With SOGGA, we obtain for ScHfRuCu (F-43m) a density of states within about 0.2 eV of the Fermi energy of 0.599 states/eV per atom and an average v_F of 4.463 10⁵ m/s.
With DFT (LDA), we obtain for yttrium nickel boride (YNiB2) (Amm2) (at 6 GPa) a density of states within about 0.2 eV of the Fermi energy of 0.698 states/eV per atom and an average v_F of 2.573 10⁵ m/s.
Calculations on TiTe2S (P2_1/m) with r2SCAN+D3(BJ)-ATM yield a density of states within about 0.2 eV of the Fermi energy of 0.244 states/eV per atom.
With rev-vdW-DF2, we obtain for the Li-Pd-Al compound Li2PdAl (F-43m) (lattice parameters set to Li2AgAl values) a density of states within about 0.2 eV of the Fermi energy of 0.403 states/eV per atom and an average v_F of 8.011 10⁵ m/s.
With DFT-PBEsol, we obtain for NbV2C (Cmcm) a density of states within about 0.2 eV of the Fermi energy of 0.516 states/eV per atom, a modulus of rigidity (Hill average) of 153.1 GPa, a Young's modulus (Voigt–Reuss–Hill average) of 384.4 GPa, a Voigt-Reuss-Hill Poisson ratio ν_VRH of 0.255, a longitudinal sound speed in the polycrystalline material of 7.931 km/s and a polycrystalline shear wave velocity of 4.547 km/s.
With r2SCAN+SOC, we obtain for Ta2WSiC4 (P3m1) a density of states within about 0.2 eV of the Fermi energy of 0.460 states/eV per atom.
With WC, we obtain for the Ba-Pt-Au compound BaPtAu4 (Cmmm) a density of states within about 0.2 eV of the Fermi energy of 0.298 states/eV per atom.
Calculations on WC2 (R-3m) (on the lattice of WB2) with DFT-PBEsol yield a density of states within about 0.2 eV of the Fermi energy of 0.383 states/eV per atom.
With mBEEF, we obtain for the Y-Cu-Ga compound YCuGa5 (P4/mmm) a density of states within about 0.2 eV of the Fermi energy of 0.368 states/eV per atom.
Calculations on the Co-Sn compound CoSn2 (I4/mcm) (-1.2% [100] uniaxial strain) with DFT (r2SCAN) yield a density of states within about 0.2 eV of the Fermi energy of 0.450 states/eV per atom, an E_strain of 1.707 meV per atom and a σ_uniaxial (tensile > 0) of -2.463 GPa.
With DFT (r2SCAN), we obtain for the Sm-Co-Sn compound Sm3CoSn (Pm-3m) (lattice parameters set to La3CoSn values) (remark: doubtful) a density of states within about 0.2 eV of the Fermi energy of 1.806 states/eV per atom, a spin polarisation in the vicinity of the Fermi level of 90.02 % and a max. atomic spin moment m_s of 5.523 μB.
With DFT (LDA), we obtain for Ta2ZrMoP4 (P3m1) a density of states within about 0.2 eV of the Fermi energy of 0.315 states/eV per atom.
With hybrid DFT (HSE06), we obtain for L21 MnFe2Ge a density of states within about 0.2 eV of the Fermi energy of 0.747 states/eV per atom, a spin polarisation in the vicinity of the Fermi level of -72.70 % and a max. atomic spin moment m_s of 3.801 μB.
Calculations on rubidium lithium mercury fluoride (RbLiHgF6) (P312) with hybrid DFT (HSE06) yield a density of states within about 0.2 eV of the Fermi energy of 0.916 states/eV per atom.
With DFT (LDA), we obtain for A15 Nb3Rh (biaxially strained by +1.5% in the (001) plane) a density of states within about 0.2 eV of the Fermi energy of 0.810 states/eV per atom, an E_strain of 10.72 meV per atom and an average in-plane normal stress (+ tensile, − compressive) of 6.724 GPa.
Calculations on ordered BaAl2Si1.5Sn0.5 (P-4m2) with HISS+SOC yield a density of states within about 0.2 eV of the Fermi energy of 0.299 states/eV per atom.
Calculations on PdNi2AgCu2 (Cmmm) with HSE03 yield a density of states within about 0.2 eV of the Fermi energy of 0.270 states/eV per atom, a spin polarisation in the vicinity of the Fermi level of -8.30 % and a max. atomic spin moment m_s of 0.973 μB.
Calculations on the Mg-Y-Au-Ga compound MgYAuGa (F-43m) with WC (remark: doubtful) yield a density of states within about 0.2 eV of the Fermi energy of 0.335 states/eV per atom and an average v_F of 8.342 10⁵ m/s.
Calculations on CuH2N (P-42_1m) with rVV10 yield a density of states within about 0.2 eV of the Fermi energy of 0.334 states/eV per atom.
Calculations on HfPtPdCu (I-4m2) with MVS yield a density of states within about 0.2 eV of the Fermi energy of 0.349 states/eV per atom and an average v_F of 5.773 10⁵ m/s.
Calculations on the Ru-Cu-Al compound Ru3CuAl2 (P4/mmm) with vdW-DF3-opt1 yield a density of states within about 0.2 eV of the Fermi energy of 1.124 states/eV per atom.
Calculations on Mo (Im-3m) with HLE17 yield a density of states within about 0.2 eV of the Fermi energy of 0.740 states/eV per atom and an average v_F of 7.628 10⁵ m/s.
Calculations on CaLaIr (P3m1) (on the lattice of SrLaIr) with LDA+SOC yield a density of states within about 0.2 eV of the Fermi energy of 0.550 states/eV per atom and an average v_F of 3.107 10⁵ m/s.
With DFT-PBEsol, we obtain for zinc nickel silicide (Zn2Ni3Si) (R-3m) a density of states within about 0.2 eV of the Fermi energy of 0.353 states/eV per atom, a modulus of rigidity (Hill average) of 79.18 GPa, a Young's modulus (Voigt–Reuss–Hill average) of 206.1 GPa, an elastic tensor component C11 of 267.4 GPa, an elastic tensor component C12 of 108.3 GPa and an elastic tensor component C13 of 121.5 GPa.